Computed values

With r2SCAN, we obtain for a neutral missing F atom in Cs2SiF6 (Fm-3m, #225) (36-atom simulation cell) a mean outward shift of the defect site's first shell of neighbours of -0.038 Å and a largest shift of a host atom of 0.042 Å.
With PBEsol, we obtain for neutral antisite Si on the Ge sublattice in Pt2GeSi (Pmma, #51) (32-atom simulation cell) a mean outward shift of the defect site's first shell of neighbours of -0.055 Å and a largest shift of a host atom of 0.063 Å.
Calculations on neutral antisite Mo on the W sublattice in WMoO6 (P4mm, #99) (32-atom simulation cell) with r2SCAN yield a mean outward shift of the defect site's first shell of neighbours of -0.009 Å and a largest shift of a host atom of 0.021 Å.
With rev-vdW-DF2, we obtain for neutral antisite Mo on the W sublattice in WMoSe2Te2 (P-6m2, #187) (24-atom simulation cell) a mean outward shift of the defect site's first shell of neighbours of 0.001 Å and a largest shift of a host atom of 0.008 Å.
With PBE+D3(BJ), we obtain for neutral antisite Se on the S sublattice in WTaS2Se2 (P-6m2, #187) (24-atom simulation cell) a mean outward shift of the defect site's first shell of neighbours of 0.028 Å and a largest shift of a host atom of 0.028 Å.
Calculations on a neutral N vacancy (site 3 of 4) in Ge3Si3N8 (Imm2) (28-atom cell) with PBE yield a mean outward shift of the defect site's first shell of neighbours of 0.030 Å and a largest shift of a host atom of 0.127 Å.
Calculations on a neutral Nb vacancy in VNbO4 (P-421m) (24-atom cell) with PBEsol yield a mean outward shift of the defect site's first shell of neighbours of 0.134 Å and a largest shift of a host atom of 0.327 Å.
Calculations on a neutral missing Hf atom (next to 3 C and 3 N) in Hf2ZrCN2 (P3m1, #156) (24-atom simulation cell) with PBEsol yield a mean outward shift of the defect site's first shell of neighbours of 0.097 Å and a largest shift of a host atom of 0.120 Å.
With PBEsol, we obtain for a neutral missing Al atom (next to 8 Al and 4 Ga) in GaAl (Pm, #6) (32-atom simulation cell) a mean outward shift of the defect site's first shell of neighbours of -0.063 Å and a largest shift of a host atom of 0.144 Å.
With PBE, we obtain for a neutral missing Si atom (site 1 of 3) in Lu2Si4TaNbO16 (P-4m2, #115) (24-atom simulation cell) a mean outward shift of the defect site's first shell of neighbours of -0.236 Å and a largest shift of a host atom of 1.227 Å.
Calculations on a neutral missing N atom in WTiN2 (P-3m1, #164) (36-atom simulation cell) with PBEsol yield a mean outward shift of the defect site's first shell of neighbours of 0.036 Å and a largest shift of a host atom of 0.064 Å.
With PBEsol, we obtain for a neutral Mo-on-W antisite (site 1 of 3) in W3MoGeSi7 (Cm) (36-atom cell) a mean outward shift of the defect site's first shell of neighbours of -0.003 Å and a largest shift of a host atom of 0.006 Å.
With PBEsol, we obtain for a neutral Al vacancy (site 4 of 5) in CuAl7 (P2/m) (32-atom cell) a mean outward shift of the defect site's first shell of neighbours of -0.046 Å and a largest shift of a host atom of 0.071 Å.
Calculations on a neutral Mn vacancy in MnS (Fm-3m) (32-atom cell) with LDA yield a mean outward shift of the defect site's first shell of neighbours of 0.056 Å and a largest shift of a host atom of 0.056 Å.
Calculations on a neutral missing Si atom in ZrSiTe (P4/nmm, #129) (24-atom simulation cell) with PBEsol yield a mean outward shift of the defect site's first shell of neighbours of 0.015 Å and a largest shift of a host atom of 0.082 Å.
With LDA, we obtain for neutral antisite Ir on the Ru sublattice in RuIr (P-6m2, #187) (36-atom simulation cell) a mean outward shift of the defect site's first shell of neighbours of 0.012 Å and a largest shift of a host atom of 0.013 Å.
Calculations on a neutral missing O atom (3-fold site) in ZnWO4 (P2/c, #13) (24-atom simulation cell) with PBEsol yield a mean outward shift of the defect site's first shell of neighbours of -0.206 Å and a largest shift of a host atom of 0.725 Å.
With PBEsol, we obtain for a neutral missing Ge atom in RuPd2NiGe2 (P-4m2, #115) (24-atom simulation cell) a mean outward shift of the defect site's first shell of neighbours of -0.065 Å and a largest shift of a host atom of 0.469 Å.
Calculations on a neutral missing Ga atom in zinc-blende GaN (F-43m, #216) (32-atom simulation cell) with r2SCAN yield a mean outward shift of the defect site's first shell of neighbours of 0.186 Å and a largest shift of a host atom of 0.186 Å.
With PBEsol, we obtain for neutral antisite Zn on the Ga sublattice in InGaZnO4 (R3m, #160) (28-atom simulation cell) a mean outward shift of the defect site's first shell of neighbours of 0.061 Å and a largest shift of a host atom of 0.095 Å.
With PBEsol, we obtain for a neutral missing vanadium atom in Li2VO2 (C2/m, #12) (30-atom simulation cell) a mean outward shift of the defect site's first shell of neighbours of 0.062 Å and a largest shift of a host atom of 1.407 Å.
With PBEsol, we obtain for a neutral O vacancy (3-fold site) in HfO2 (Pca21) (24-atom cell) a mean outward shift of the defect site's first shell of neighbours of 0.002 Å and a largest shift of a host atom of 0.072 Å.
With r2SCAN, we obtain for a neutral Si vacancy (site 3 of 3) in MoSi3C4 (P3m1) (32-atom cell) a mean outward shift of the defect site's first shell of neighbours of 0.182 Å and a largest shift of a host atom of 0.224 Å.
With PBEsol, we obtain for a neutral missing Au atom in AuSn2 (Fm-3m, #225) (24-atom simulation cell) a mean outward shift of the defect site's first shell of neighbours of -0.152 Å and a largest shift of a host atom of 0.152 Å.